Computed values

When the V_Si–V_C complex in 4H-silicon carbide (4H polytype, charge -3, spin 1/2, on the hexagonal site of C and the quasi-cubic site of Si, about Cs symmetry, nucleus: C with 4 Si at 1.87 to 1.90 Å, 4.82 Å from the atom with the most spin, mean of 2 alike) is calculated with hybrid DFT (HSE06), the smallest-magnitude principal value of the ¹³C hyperfine tensor is 25.8 MHz, the principal ¹³C hyperfine coupling constant of intermediate magnitude is 26.1 MHz, the largest-magnitude principal value of the ¹³C hyperfine tensor is 35.1 MHz and the core polarisation term of the ¹³C isotropic HFCC is -2.56 MHz.

When gaseous InMe2(StBu) (name: (tert-butanethiolato)dimethylindium) is calculated with ωB97M-V//ωB97X-D3(BJ), the S 3p AO contribution to the ionized MO (vertical ionization) is 87 %, the In 5p AO contribution to the ionized MO (vertical ionization) is 6 % and the root-mean-square (RMS) radius of the orbital from which the electron is removed in vertical ionization is 1.5 Å.

We ran BEEF-vdW on rescaled rev-vdW-DF2 geometries on Nb in place of one Ni atom 0.7 Å below the Si-terminated NiSi2(111) surface (remark: the same calculation in rev-vdW-DF2 missed its lab check on pure metals; reference state: a whole plane shifted sideways, so it may depend on the slab's size) and found that its energy of segregation from the corresponding site 3.8 Å deep to this site (negative if favorable) is -0.86 eV.

When C_i at an asymmetric Σ27 GB in bcc Mo ((1 -4 1)/(-11 -4 5), 35.4°) (MLFF-screened site, rank 64 out of 67 counting from the most stable, areal solute concentration 0.79 atoms/nm²) is calculated with DFT (r2SCAN), the min. C-Mo interatomic distance, d_min is 2.00 Å, the Bader charge on the carbon solute is -1.47 e and the volume of the Voronoi polyhedron around the C solute is 9.7 Å³.

When P42/nmc-phase Hf0.5Zr0.5O2 whose cation sites are 9.38% Ni and whose O sites are 4.69% vacant, the vacancies compensating the dopant (relaxed lattice parameters and positions (zero stress), one Zr15Hf14Ni3O61 SQS, no configurational averaging) is calculated with hybrid DFT (HSE06) (remark: the same calculation in r2SCAN+rVV10 missed its lab check; the tetragonal cell is distorted, and is tetragonal only on average), the direction-averaged clamped-strain static permittivity is 26.0, the lowest principal low-frequency permittivity at constant strain, electronic plus ionic is 19.8, the second-largest principal static permittivity at constant strain is 28.1 and the largest principal static dielectric constant at fixed strain is 30.2.

We ran DFT (r2SCAN) on dissolved Mn in RuAl (space group Pm-3m) (rich limits set by the pure elements or spontaneous vacancies, ignoring other compounds) (remark: this method missed its lab check; this route is in doubt) and found that its Ru-rich equilibrium activation enthalpy of diffusion via V_Ru, with its most stable site as the zero of energy is 4.50 eV, its activation energy for Al-vacancy-mediated diffusion at equilibrium under Ru-rich conditions, referenced to the most stable site is 6.51 eV, its activation energy for Ru-vacancy-mediated diffusion at equilibrium under Al-rich conditions, referenced to the most stable site is 2.51 eV and its Al-rich equilibrium activation enthalpy of diffusion via V_Al, with its most stable site as the zero of energy is 10.21 eV.

When the reaction GeH4(g) → GeH3* + H* (dissociative adsorption) at the two atoms of one dimer (bare Ge and bare Ge) on clean Si(001)-2×1 covered by a two-atomic-layer Ge overlayer (in-plane supercell area 2.36 nm²) is calculated with transition-state theory on r2SCAN+rVV10 (remark: this method missed its lab check on barriers), the common logarithm of the rate constant in s⁻¹ for the adsorbed reactant to cross the barrier at 800 °C is 9.1 and the common logarithm of the rate constant in s⁻¹ for the adsorbed reactant to cross the barrier at 1000 °C is 9.6.

We ran HSE06 on r2SCAN geometries on a Ga atom (neighbours O at 1.83, 1.83 and 1.92 Å; nearest metal Ga at 2.61 Å; 4.38 Å from the defect) with the most spin in its sphere at an O vacancy holding one H (charge 0; as H on metal; the missing O was bonded to 3 Ga; nearest metals Ga at 1.8 Å, Ga at 1.9 Å, Ga at 2.3 Å, Zn at 3.1 Å and Zn at 3.2 Å) in amorphous Ga-Zn-O with Ga:Zn = 1:1 (remark: not checked against measurements; a learned potential made the glass; this method's Ga and In couplings were 30 to 70% too small in two measured radicals; the isotropic part lacks core polarization; this form is never the stable one in HSE06) and found that its ⁶⁹Ga isotropic hyperfine coupling constant is 1654 MHz, its ⁶⁹Ga hyperfine tensor principal component with the smallest absolute value is 1584 MHz, its intermediate-magnitude principal value of the ⁶⁹Ga hyperfine tensor is 1588 MHz and its largest-magnitude principal value of the ⁶⁹Ga hyperfine tensor is 1790 MHz.

We ran r2SCAN-D4//ωB97X-D3(BJ) on gaseous N2O (name: nitrous oxide) (remark: this method's mean absolute error is over its lab check's limit) and found that its IP_vert is 12.84 eV.

When polar orthorhombic (Pca21) ZrO2 with Se on 1.56% of the anion sites (no applied stress, Zr32O63Se model cell, single-domain crystal, axis convention: 1 the longest axis, 3 parallel to P on the fluorite-referenced branch) is calculated with DFT-PBEsol (remark: not checked against measurements), the e33 is -1.56 C/m2, the e31 is -1.56 C/m2, the e32 is -1.82 C/m2, the e15 is -0.27 C/m2 and the e24 is 0.79 C/m2.

When gaseous Mo(NtBu)2(Me-amd)2 (Me-amd: N,N'-dimethylacetamidinato) is calculated with PBE0-D3(BJ), the molecular dipole moment is 1.95 D, the highest occupied molecular orbital (HOMO) energy is -5.40 eV, the calculated frontier orbital energy gap is 5.00 eV, the zero-point vibrational correction is 1352.9 kJ/mol, the standard molar entropy at 298 K is 832 J/(mol K) and the harmonic frequency of the mode with the highest IR intensity is 1272 1/cm.

When a C atom (bonded to 2 H, C and Al; one of 2 alike) of intact adsorbed AlEt3 on pristine (001) facet of C54-type TiSi2 (surface concentration Γ = 0.64 nm⁻²) is calculated with PBEsol ΔSCF on r2SCAN+rVV10 geometries (remark: its lab check passed, but had no case like this; the thin slab distorts; the surface is metastable, as it has a lower form), the C 1s BE (vs. EF, one-point calibration to experiment) is 283.78 eV.

We ran rev-vdW-DF2//r2SCAN+rVV10 on the etch reaction ScF3(s) + 2 HNMe2(g) → ScF(NMe2)2(g) + 2 HF(g) of bulk solid ScF3 (space group Pm-3m) (remark: only r2SCAN+rVV10 has a lab check's verdict) and found that its energy of the overall reaction per atom removed is 5.77 eV.

We ran harmonic transition-state theory on r2SCAN+rVV10//rev-vdW-DF2 on PF* → F* + P* on hexagonal MoSi2(10-11) (Si-terminated) (remark: the same calculation in rev-vdW-DF2 missed its lab check on barriers) and found that its base-10 logarithm of the forward reaction rate constant in s⁻¹ at 200 °C is 7.4, its base-10 logarithm of the forward reaction rate constant in s⁻¹ at 300 °C is 8.4, its base-10 logarithm of the forward reaction rate constant in s⁻¹ at 400 °C is 9.0 and its lg(k_rev/s⁻¹) at 300 °C, site-normalised, unit coverages is -5.0.

We ran hybrid DFT (HSE06) on the point defect P_O in monoclinic hafnium oxide (charge 0, spin 1/2, on the O site with 3 Hf at a mean 2.08 Å, about C1 symmetry, nucleus: O with 3 Hf at 2.02 to 2.25 Å, 2.63 Å from the atom with the most spin) (remark: this charge is never the stable one) and found that its ¹⁷O A_iso is -16.9 MHz, its ¹⁷O anisotropic hfi parameter (A∥ − a)/2 is -9.98 MHz, its ¹⁷O nuclear quadrupole coupling e²Qq/h is 0.78 MHz, its asymmetry parameter η is 0.49, its ∫(ρ↑ − ρ↓) dV over the atom's Voronoi cell is 0.062 electrons and its s contribution to the site's PAW-sphere spin magnetisation is 0.002 electrons.

When HCOOH* dissociation into HCO* and OH* on Ru(0001) with 9.8 preadsorbed CO per nm² (slab cell with a surface area of 1.02 nm²) is calculated with harmonic transition-state theory on RPBE//rev-vdW-DF2 (remark: the barrier may be too high, as the path starts above the reactants' lowest state; any barrier to entering the layer is left out), the log10 of the reactive sticking coefficient at 300 °C, neglecting site blocking by the layer is -18.1.